Calculated properties

A loss peak (mostly the N-H stretch of weakly hydrogen-bonded NH bonded to two Si) in the infrared difference spectrum (after less before, reacting groups only, field normal to the surface, 20 cm-1 line width) of the step N-HfCl3* + N2H4 → N-HfCl2(NHNH2)* + HCl (earlier: HfCl4 binds at N-H and loses Cl as HCl) on β-Si3N4(0001) with 6.0 NH2/nm² and 6.0 NH/nm² (computational cell 1.5 nm² in area) was studied in r2SCAN+rVV10 (remark: not checked against measurements; the product may have lower forms), where its infrared (IR) absorption intensity lost per simulation cell, as for one line of the same height equals 17 km/mol.

Within r2SCAN+rVV10, a loss peak (mostly the O-H stretch of OH bonded to Hf) in the infrared difference spectrum (after less before, reacting groups only, field normal to the surface, 20 cm-1 line width) of the step O-H* + AlEt3 → O-AlEt2* + C2H6 on hydroxylated monoclinic HfO2(-111), with 2.3 terminal OH and 2.3 bridging OH per nm² (1.3 nm² cell) (remark: not checked against measurements; the product may have lower forms) is found to have an infrared (IR) absorption intensity lost per simulation cell, as for one line of the same height of 12 km/mol.

Within r2SCAN+rVV10, a loss peak (mostly the Ge-H stretch of GeH bonded to three Si) in the infrared difference spectrum (after less before, reacting groups only, field normal to the surface, 20 cm-1 line width) of the step Cl* + H* → HCl(g) (at two neighbouring top atoms (Ge-Cl and Ge-H)) on Si(111) surface with all other sites capped by H (computational cell 1.2 nm² in area) (remark: not checked against measurements; the product may have lower forms) is found to have an infrared (IR) absorption intensity lost per simulation cell, as for one line of the same height of 16 km/mol.

Within r2SCAN+rVV10, a loss peak (mostly the antisymmetric C-H stretch of CH3 bonded to Si) in the infrared difference spectrum (after less before, reacting groups only, field normal to the surface, 20 cm-1 line width) of the step O-SiMe3* + Al2Me6 → O-Al2Me5* + SiMe4 (earlier: SiMe3(NMe2) binds at O-H and loses NMe2 as HNMe2) on α-Al2O3(0001) (hydroxylated, bridging OH: 15.3 nm⁻²) (computational cell 1.4 nm² in area) (remark: not checked against measurements; the product may have lower forms) is found to have an infrared (IR) absorption intensity lost per simulation cell, as for one line of the same height of 28 km/mol.

A loss peak (mostly the symmetric C-H stretch of CH3 bonded to Ga) in the infrared difference spectrum (after less before, reacting groups only, field normal to the surface, 20 cm-1 line width) of the step O-GaMe2* + H2O → O-GaMe(OH)* + CH4 (earlier: GaMe3 binds at O-H and loses Me as CH4) on amorphous InGaZnO4 surface carrying 6.9 × 10¹⁴ OH/cm² (computational cell 1.2 nm² in area) was studied in r2SCAN+rVV10 (remark: not checked against measurements; one small patch, and a learned potential made the glass; the product may have lower forms), where its infrared (IR) absorption intensity lost per simulation cell, as for one line of the same height equals 3.3 km/mol.

Within r2SCAN+rVV10, a loss peak (mostly the symmetric C-H stretch of CH3 bonded to Si) in the infrared difference spectrum (after less before, reacting groups only, field normal to the surface, 20 cm-1 line width) of the step O-SiMe3* + ZrCl4 → O-ZrCl3* + SiMe3Cl (earlier: SiMe3(NMe2) binds at O-H and loses NMe2 as HNMe2) on OH-terminated α-cristobalite SiO2(101) with 4.9 single Si-OH groups per nm² (computational cell 1.6 nm² in area) (remark: not checked against measurements; the product may have lower forms) is found to have an infrared (IR) absorption intensity lost per simulation cell, as for one line of the same height of 2.1 km/mol.